Within rev-vdW-DF2//r2SCAN+rVV10, the reaction H(surface) + 1/2 Cl2(g) → Cl(surface) + 1/2 H2(g) on Ge(111), with one H on each top Ge atom, after replacing 0.8 H per nm² by Cl (1.25 nm² cell) (remark: r2SCAN+rVV10 missed its lab check on metals) is found to have an average ΔE of reaction over the coverage range from zero to the present coverage of -1.64 eV.